InN5Sc4 (I4/m) by r²SCAN → total magnetic moment per atom 0.00 μB/atom
orthorhombic lanthanum indate by r2SCAN+rVV10 → total magnetic moment per atom 0.00 μB/atom
cobalt aluminum oxide (Fd-3m) by r2SCAN+U+rVV10 → total magnetic moment per atom 0.00 μB/atom
NdPtPb (P-62m) by r²SCAN (remark: 4f moments left out) → total magnetic moment per atom 0.00 μB/atom
Au7GeTcSb7F48 (P1) by r2SCAN+rVV10 (remark: the magnetic order is undecided) → total magnetic moment per atom 0.08 μB/atom
Li5CoN3 (C2/m) by r²SCAN → total magnetic moment per atom 0.00 μB/atom
rhodium vanadate (Cmcm) by HSE → total magnetic moment per atom 0.00 μB/atom
tin monotelluride (I4/m) by r2SCANh → total magnetic moment per atom 0.00 μB/atom
Cu4Te (P-3) by r²SCAN → total magnetic moment per atom 0.00 μB/atom
Bi3AsSe3 (P21/m) by r2SCAN+rVV10 → total magnetic moment per atom 0.00 μB/atom
GaH3Rb (P21/c) by r²SCAN → total magnetic moment per atom 0.00 μB/atom
CN4SrZr4 (R-3m) by r²SCAN → total magnetic moment per atom 0.00 μB/atom
C2Hf4N3Ti2 (C2/m) by GGA-PBEsol → total magnetic moment per atom 0.00 μB/atom
V4O (P4/nmm) by r²SCAN → total magnetic moment per atom 0.00 μB/atom
MgRh2Ge2 (P-3m1) by r²SCAN → total magnetic moment per atom 0.00 μB/atom
MgNaP (P4/nmm) by r²SCAN → total magnetic moment per atom 0.00 μB/atom
C8Hf2Sc6W (P-31m) by r²SCAN → total magnetic moment per atom 0.00 μB/atom
NiTbZn (Pnma) by r²SCAN (remark: 4f moments left out) → total magnetic moment per atom 0.00 μB/atom
MgO4Zn3 (Pm-3m) by HSE → total magnetic moment per atom 0.00 μB/atom
InNaS2 (R-3m) by r²SCAN → total magnetic moment per atom 0.00 μB/atom
Zn5In2Sn5N12 (Pc) by r2SCAN+rVV10 → total magnetic moment per atom 0.00 μB/atom
Sb5ScU3 (P63/mcm) by r2SCAN+rVV10 (remark: the magnetic order is undecided) → total magnetic moment per atom 0.85 μB/atom
Ca3Sc8In3S16 (R-3m) by r2SCAN+rVV10 → total magnetic moment per atom 0.00 μB/atom
Y4Hf5N10 (Cm) by r²SCAN → total magnetic moment per atom 0.00 μB/atom
AtLiMg26Se26 (F-43m) by HSEsol → total magnetic moment per atom 0.00 μB/atom
AlLa3O6 (Cmc21) by HSE → total magnetic moment per atom 0.00 μB/atom
Ba2NiPt2 (P-3m1) by r²SCAN → total magnetic moment per atom 0.00 μB/atom
Cu5Li2Pt8 (P2/m) by r²SCAN → total magnetic moment per atom 0.00 μB/atom
Li2FeO3 (C2/m) by r2SCAN+U → total magnetic moment per atom 0.00 μB/atom
Mo13Sn2 (I4/mmm) by r²SCAN → total magnetic moment per atom 0.00 μB/atom
S3TlYZn (Cmcm) by r2SCAN+rVV10 → total magnetic moment per atom 0.00 μB/atom
Al6Co8Ge2NaSr2 (P4/mmm) by r²SCAN → total magnetic moment per atom 0.00 μB/atom